interstitial H at the (131) twin boundary in C54 TiSi2, most stable interstitial site, one solute atom per 0.73 nm², with a the shortest axis and c the longest by DFT-r2SCAN (remark: not checked against measurements) => segregation energy from an interstitial site in bulk TiSi2 (negative if bound) -0.27 eV